Calculated properties

crystal; space group; case; theory; remark; result
MgRuIn2; Cmcm; Fe substituting for Ru, 1 in 6; r2SCAN meta-GGA; -; "lattice constant a 3.301 Å; lattice constant b 10.73 Å; lattice constant c 8.828 Å; mean distance from the doped site to its 11 nearest neighbours 2.932 Å; change in volume per atom -0.289 %"
tetragonal HfPdTaTi (110) surface; #99; 11.4 Å film; WC; doubtful: it includes the strain energy of another functional's geometry; surface energy 2.18 J/m²
rhombohedral Al6Ni; #148; neutral Al-site vacancy, 63-atom cell; DFT-LDA; -; density of states within about 0.4 eV of the Fermi level 0.380 states/eV per atom
monoclinic Ge4Ti3Zr2 (010) surface; #14; 6.9 Å film; HSEsol; -; calculated band gap 0.00 eV
monoclinic AlIn3NP3; #8; neutral P-site vacancy (site 6 of 6), 48-atom cell, from the pure elements; r²SCAN+rVV10; doubtful: it includes the strain energy of another functional's geometry; formation energy 2.23 eV
monoclinic BeHg5Te6 (010) surface; #8; 6.7 Å film; DFT (PBEsol); -; surface energy 0.19 J/m²
CrAl2; I41/amd; (001) surface, 11.5 Å film; HSE06 hybrid DFT; -; magnetic moment 1.17 μB per atom
orthorhombic CdS2Zn; #33; -; HSE06 hybrid DFT; -; formation energy -0.88 eV per atom
trigonal Al2C3InN3Si3; #157; -; DFT (PBEsol); -; formation energy -0.63 eV per atom
Cd3SeTe2; Cc; (010) surface, 6.7 Å film; DFT (PBEsol); -; calculated band gap 1.41 eV
SrRu2SiP; I4mm; Mn substituting for Ru, 1 in 10; DFT (PBEsol); -; substitution energy 0.87 eV
rhombohedral Cl6LaNa3 (11-20) surface; #148; 7.0 Å film; HSE06 hybrid DFT; -; ionization energy 7.94 eV
Ba6Pd2Zn; -; (11-20) thin film, about 8 Å thick (on the ordered crystal's own axes), with Ca for the outermost Ba; r2SCAN meta-GGA; -; work function 2.51 eV
GaNTi2 MAX phase; -; -; DFT (PBEsol); -; density of states within about 0.2 eV of the Fermi level 0.410 states/eV per atom
cubic AlBa2O6W; #225; Ga substitutional on Al, 1 in 4; r2SCAN meta-GGA; -; density of states within about 0.4 eV of the Fermi level 0.475 states/eV per atom
monoclinic CaLa4MgS6; #10; -; HSE06 hybrid DFT; -; density of states within about 0.4 eV of the Fermi level 0.263 states/eV per atom